{"compound": "TiCoNiIn", "space_group": "F-43m, cubic", "method": "r2SCAN", "ΔHf [eV atom⁻¹]": -0.33}